First-principles data

SmYO2Br2 (Imma), -1% biaxial strain in the (001) plane
functional: rVV10
maximum first-shell Sm–neighbour separation r_max: 2.311 Å